First-principles data

PBEsol0 gives Ge1 Pb3 Se3 Te1 (Cm) (remark: doubtful: it includes the strain energy of another functional's geometry) an energy of mixing ΔE_mix (reference states: Ge4TeSe3 and Pb4TeSe3, both in space group R3m) of -17.16 meV per atom.
PBEsol0 predicts that Ge3 Pb1 Se3 Te1 (Cm) (remark: doubtful: it includes the strain energy of another functional's geometry) has an energy of mixing ΔE_mix (reference states: Ge4TeSe3 and Pb4TeSe3, both in space group R3m) of 6.275 meV per atom.